Calculated properties

With binary-encounter-Bethe (BEB) theory on G0W0 levels//ωB97X-D3(BJ), we obtain for gaseous Ti(NMe2)(OH) (name: (dimethylamido)(hydroxo)titanium) (remark: not checked against measurements) a total electron-impact ionization cross section at 8 eV of 0.282 Å², a total electron-impact ionization cross section at 10 eV of 0.959 Å², a total electron-impact ionization cross section at 12 eV of 1.81 Å², a total electron-impact ionization cross section at 15 eV of 3.46 Å², a total electron-impact ionization cross section at 20 eV of 6.67 Å² and a total electron-impact ionization cross section at 30 eV of 11.1 Å².

With binary-encounter-Bethe (BEB) theory on G0W0 levels//ωB97X-D3(BJ), we obtain for gaseous ReO(OMe) (name: methoxooxorhenium) (remark: not checked against measurements) a total electron-impact ionization cross section at 8 eV of 0.0397 Å², a total electron-impact ionization cross section at 10 eV of 0.435 Å², a total electron-impact ionization cross section at 12 eV of 1.07 Å², a total electron-impact ionization cross section at 15 eV of 2.45 Å², a total electron-impact ionization cross section at 20 eV of 4.94 Å² and a total electron-impact ionization cross section at 30 eV of 8.41 Å².

With binary-encounter-Bethe (BEB) theory on G0W0 levels//ωB97X-D3(BJ), we obtain for gaseous Pt(MeCp)Me (name: methyl(methylcyclopentadienyl)platinum) (remark: not checked against measurements; a ground state's spin is unsure) a total electron-impact ionization cross section at 8 eV of 0.122 Å², a total electron-impact ionization cross section at 10 eV of 1.24 Å², a total electron-impact ionization cross section at 12 eV of 2.98 Å², a total electron-impact ionization cross section at 15 eV of 6.19 Å², a total electron-impact ionization cross section at 20 eV of 12.0 Å² and a total electron-impact ionization cross section at 30 eV of 20.0 Å².

Calculations on gaseous Co(CO)2(NO)(CNMe) (name: dicarbonyl(methyl isocyanide)(nitrosyl)cobalt) with binary-encounter-Bethe (BEB) theory on Hartree-Fock orbitals with an ωB97M-V threshold (remark: not checked against measurements; its ionization threshold is unsure; spin-contaminated) yield a total electron-impact ionization cross section at 8 eV of 0.113 Å², a total electron-impact ionization cross section at 10 eV of 0.488 Å², a total electron-impact ionization cross section at 12 eV of 0.884 Å² and a total electron-impact ionization cross section at 15 eV of 1.62 Å².